Simulation summary

harmonic transition-state theory on optB88-vdW//rev-vdW-DF2 gives the elementary step Al(CH3)2ClF* + TiF3* → Ti(CH3)F3* + Al(CH3)ClF* on the Al-terminated (110) surface of γ-TiAl (remark: the same calculation in rev-vdW-DF2 missed its lab check on barriers; the saddle is only one stage's, and another may be higher; the barrier may be too low, as DFT didn't follow the whole path; DFT didn't follow the whole path) a 200 °C forward rate constant per site at unit coverages, log10(k/s⁻¹) of 5.2, a 300 °C forward rate constant per site at unit coverages, log10(k/s⁻¹) of 6.4, a 400 °C forward rate constant per site at unit coverages, log10(k/s⁻¹) of 7.1 and a common logarithm of the rate constant of the back reaction in s⁻¹ per site, at 300 °C and unit coverages of 2.7. HSE06 on r2SCAN geometries gives an O atom (bonded to 4 Ga at 1.89 to 2.18 Å) in amorphous Ga-Zn-O with Ga:Zn = 2:1 (defect-free, quenched sample 2) (remark: such values missed their lab check; a learned potential made the glass) an electric quadrupole coupling constant C_Q of the O-17 nucleus of 3.48 MHz. r²SCAN predicts that Al at the Σ9 (114)[1-10] symmetric tilt grain boundary in bcc Mo (substituting for Mo, 1.19 solute atoms per nm²) has a shortest Al-Mo contact of 2.58 Å, a Bader-analysis charge state of the aluminum solute (negative = electrons gained) of 1.10 e and an expansion normal to the boundary relative to the clean boundary of -0.04 Å. ωB97M-V//r2SCAN+rVV10 gives aniline adsorbed on β-Si3N4(0001) with a mixed termination of Si-H at 6.0 nm⁻² and NH at 6.0 nm⁻² (1.50 nm² cell) (remark: not checked against measurements) an adsorption energy for molecular (undissociated) adsorption, negative if favourable of -0.71 eV. r2SCAN+rVV10 predicts that the band of the torsion of SiH bonded to Ge (mixed with the bend of H bonded to two Si; one mode per cell) at the reacting site after the step SiH3* → SiH* + H2(g) (at two bonded surface atoms (Ge-SiH3 and Ge-H)) on otherwise H-covered Si(110) (1.3 nm² cell) (remark: not checked against measurements; this method's intensities are noisy on Si and Ge, and weak ones by twofold or more; the product may have lower forms) has an absolute IR intensity A per cell (E-field perpendicular to the surface) of 1.9 km/mol. HSE06 on r2SCAN geometries predicts that a Ga atom (bonded to 5 O; 3.85 Å from the defect) at an O vacancy holding one H (charge +1; as H on metal; the missing O was bonded to 3 Ga; nearest metals Ga at 1.7 Å, Ga at 1.9 Å, Ga at 2.1 Å, Ga at 3.3 Å and Ga at 3.4 Å) in amorphous Ga2O3 (a-Ga2O3) (remark: such values missed their lab check; a learned potential made the glass) has a ⁷¹Ga quadrupole coupling constant (C_Q) of -26.8 MHz. r2SCAN+rVV10 gives (In, Ta) co-doped monoclinic Hf0.5Zr0.5O2 (P21/c) with 12.5% In and 12.5% Ta on the cation sites (stress-free, one quasi-random Hf12Zr12In4Ta4O64 cell) a lattice parameter β of the monoclinic cell of 98.9 deg and a volume per cation of 34.44 Å³. ωB97M-V/SMD//B3LYP-D4 with 12 explicit outer waters gives the aqueous half-reaction [MoO2F3(H2O)]⁻ + e⁻ ⇌ [MoOF3(OH)2]²⁻ (remark: the method's mean absolute error on like measurements is 0.19 V) a standard-state reduction potential referenced to SHE of -0.06 V. ωB97M(2)//PBE0-D3(BJ) gives the gas-phase reaction TaBr5 + H2 → TaHBr4 + HBr (remark: not checked against measurements) a ΔH^‡ at 298 K for one step, referenced to isolated reactants of 110.7 kJ mol⁻¹. RPBE//rev-vdW-DF2 gives the surface reaction N2* → 2 N* over the Al-terminated (110) plane of Al3Ta an apparent activation energy relative to the gas-phase reactant of 0.91 eV. r2SCAN+rVV10 predicts that wurtzite AlN co-doped with Ca (8.33% of cation sites) and Hf (8.33% of cation sites) (stress-free, one quasi-random Al40Ca4Hf4N48 cell) has a mean Born effective charge of aluminum at right angles to the c axis of 2.57 e, a mean Born dynamical charge of Al along [0001] or [001] (c axis) of 2.72 e, a mean Born effective charge of calcium at right angles to the c axis of 2.16 e, a mean Born dynamical charge of Ca along [0001] or [001] (c axis) of 2.32 e, a mean Born effective charge of hafnium at right angles to the c axis of 3.55 e and a mean Born dynamical charge of Hf along [0001] or [001] (c axis) of 4.07 e. HSE06 predicts that O vacancy with 2 added F atoms near the amorphous HfO2/amorphous InGa3Zn2O8 interface (0.7 Å into the amorphous InGa3Zn2O8 from interface 1) (remark: one site in one model; shallow levels aren't counted) has a lowest-formation-energy charge state across the whole amorphous InGa3Zn2O8 band gap of 0.00 e.